According to r2SCAN with HSE06 band edges, O-site S in Nb₂O₅ in P1 (1a site, fractional coordinates 0.62, 0.4, 0.85, growth limit where the defect forms most readily) (remark: further charges may be stable) has a ΔE_f(q = +3) with the Fermi energy at the VBM of -4.08 eV, a ΔE_f(q = +2) with the Fermi energy at the VBM of -2.90 eV and a ΔE_f(q = 0) with the Fermi energy at the VBM of 1.18 eV.

According to r2SCAN with HSE06 band edges, the La vacancy in Ba₂LaSbO₆ in R3̄ (growth conditions most conducive to defect formation) has a ΔE_f(q = +3) with the Fermi energy at the VBM of 0.91 eV and a ΔE_f(q = +2) with the Fermi energy at the VBM of 1.56 eV.

At the r2SCAN with HSE06 band edges level, Sn-site Nb in tetragonal rutile SnO₂ (growth conditions most conducive to defect formation) (remark: further charges may be stable) shows a ΔE_f(q = +1) with the Fermi energy at the VBM of -2.60 eV and a ΔE_f(q = 0) with the Fermi energy at the VBM of 0.15 eV.

At the r2SCAN with HSE06 band edges level, Ti-site Nb in BaMg₃TiN₄ in Cm (growth conditions most conducive to defect formation) (remark: further charges may be stable) shows a ΔE_f(q = +1) with the Fermi energy at the VBM of -1.69 eV, a ΔE_f(q = 0) with the Fermi energy at the VBM of 1.10 eV and a ΔE_f(q = -1) with the Fermi energy at the VBM of 4.46 eV.

According to r2SCAN+rVV10 with HSE06 band edges, O-site F in C₁₂H₆Li₂O₄ in P2₁/c (4e site (0.1, 0.67, 0.57), in equilibrium with the decomposition products of the host) (remark: further charges may be stable) has a ΔE_f(q = +1) with the Fermi energy at the VBM of 0.57 eV.

According to r2SCAN with HSE06 band edges, Ba-site La in Ba₃Al(BO₃)₃ in R3̄ (growth conditions most conducive to defect formation) (remark: further charges may be stable) has a ΔE_f(q = +1) with the Fermi energy at the VBM of -2.94 eV.

According to r2SCAN with HSE06 band edges, interstitial O in fresnoite (Ba₂TiSi₂O₈) (growth conditions most conducive to defect formation) has a ΔE_f(q = +1) with the Fermi energy at the VBM of 0.22 eV.

According to r2SCAN with HSE06 band edges, Sr-site vanadium in ordered Ba₀.₇₅Sr₀.₂₅O in Cmmm (growth conditions most conducive to defect formation) (remark: further charges may be stable) has a ΔE_f(q = +3) with the Fermi energy at the VBM of -6.52 eV, a ΔE_f(q = +2) with the Fermi energy at the VBM of -4.22 eV, a ΔE_f(q = +1) with the Fermi energy at the VBM of -1.11 eV and a ΔE_f(q = 0) with the Fermi energy at the VBM of 1.83 eV.

According to r2SCAN+rVV10 with HSE06 band edges, Pd on W's site in 2H-WSe2 in P63/mmc (in the growth that favours it most) has a ΔE_f(q = -1) with the Fermi energy at the VBM of 3.53 eV, a ΔE_f(q = -2) with the Fermi energy at the VBM of 4.92 eV and a ΔE_f(q = -3) with the Fermi energy at the VBM of 6.70 eV.

According to r2SCAN with HSE06 band edges, Cu-site Co in YCuW₂O₈ in P1̄ (growth conditions most conducive to defect formation) (remark: further charges may be stable) has a ΔE_f(q = +1) with the Fermi energy at the VBM of 0.27 eV.

According to r2SCAN with HSE06 band edges, Hf-site B in ferroelectric orthorhombic HfO₂ (growth conditions most conducive to defect formation) has a ΔE_f(q = +3) with the Fermi energy at the VBM of 0.76 eV, a ΔE_f(q = +2) with the Fermi energy at the VBM of 1.31 eV, a ΔE_f(q = +1) with the Fermi energy at the VBM of 2.03 eV, a ΔE_f(q = 0) with the Fermi energy at the VBM of 3.10 eV and a ΔE_f(q = -1) with the Fermi energy at the VBM of 4.30 eV.

According to r2SCAN with HSE06 band edges, Ba-site La in BaLu₂O₄ in Pnma (growth conditions most conducive to defect formation) (remark: further charges may be stable) has a ΔE_f(q = +1) with the Fermi energy at the VBM of -3.44 eV.